Computed values

According to r2SCAN+rVV10, tBuNH2 adsorbed on Si(100)-(2×1), with one H on each dimer atom (adsorbed without dissociation, 0.85/nm²) has a shortest nonbonded distance from adsorbate H to surface H of 2.30 Å.

At the r2SCAN+rVV10 level, Hf(OtBu)4 adsorbed on TiN(111), with a full layer of NH in the places of the next N (adsorbed without dissociation, 0.68/nm²) (remark: an idealized termination) shows a shortest nonbonded distance from adsorbate H to surface H of 2.02 Å and a largest change in Hf-O bond length on adsorption of 0.013 Å.